Simulation summary

DFT-PBEsol gives TaNb2HfC3 in R3m (remark: doubtful: it includes the strain energy of another functional's geometry) a formation energy per atom of -0.67 eV atom⁻¹.

MACE-MPA-0 (machine-learned potential) predicts that PbSiO4 in Pmn21 has a formation energy per atom of -1.69 eV atom⁻¹.

DFT (LDA) gives In₃GaAs₂P₂ in P4̄m2, No. 115 (remark: doubtful: it includes the strain energy of another functional's geometry) a formation energy per atom of -0.20 eV atom⁻¹.

r²SCAN+D3(BJ) predicts that SnSSe in P3m1, No. 156 (P3m1 order with 40% unlike pairs) has a formation energy per atom of -0.50 eV atom⁻¹.

DFT-PBE predicts that HfTiC2 in R-3m has a formation energy per atom of -0.89 eV atom⁻¹.

DFT (LDA) predicts that ScGe₂SbTe₅ in P3m1, No. 156 (remark: doubtful: it includes the strain energy of another functional's geometry) has a formation energy per atom of -0.37 eV atom⁻¹.

DFT-PBE gives Ni3ZnB in Pm-3m a formation energy per atom of -0.16 eV atom⁻¹.

DFT-PBE predicts that AuAg in P6̄m2, No. 187 has a formation energy per atom of -0.04 eV atom⁻¹. Experimentally, Ag0.5Au0.5 (alloy, Fm-3m) has a formation enthalpy of -0.95 kcal/mol (solid solution).

DFT-PBE gives Ta₄Ag in I4/mmm, No. 139 (remark: doubtful: it includes the strain energy of another functional's geometry) a formation energy per atom of 0.21 eV atom⁻¹.

DFT-PBE predicts that TaTi₂Si₃C₆ in P3m1, No. 156 (remark: doubtful: it includes the strain energy of another functional's geometry) has a formation energy per atom of -0.12 eV atom⁻¹.

DFT-PBE gives Cu₃Ga₃Sn₂ in P4mm, No. 99 a formation energy per atom of 0.09 eV atom⁻¹.

DFT (LDA) gives h-BN in P63/mmc a formation energy per atom of -1.53 eV atom⁻¹. As measured, BN (P63/mmc) has a formation enthalpy of -60.2 kcal/mol (hexagonal, 298 K, fluorine combustion calorimetry).